PBEsol on HSE06 geometries run on alpha-gallium mononitride, Mn–Zn complex (Mn_Ga–Zn_Ga), charge 0, spin 3/2, about Cs symmetry, nucleus: Mn with 4 N at 1.81 to 1.94 Å, part of the defect and with the most spin (remark: transition-metal guests' couplings missed their lab check; the orbital term is left out, and may be large) finished: isotropic ⁵⁵Mn hyperfine coupling a = -85.0 MHz, axial ⁵⁵Mn hyperfine coupling b (A∥ = a + 2b) = -40.6 MHz